DFT results

formula; system; theory; remark; result
gaseous Ir(C5Me5)(CO)2; name: dicarbonyl(pentamethylcyclopentadienyl)iridium; ωB97M-V//ωB97X-D3(BJ); not checked against measurements; "vertical ionization energy 6.90 eV; adiabatic ionization energy 6.64 eV"
gaseous Si2H5Cl; name: chlorodisilane; B2GP-PLYP-D3(BJ)//ωB97X-D3(BJ); -; "vertical ionization energy 10.35 eV; adiabatic ionization energy 9.45 eV; adiabatic electron affinity 0.07 eV"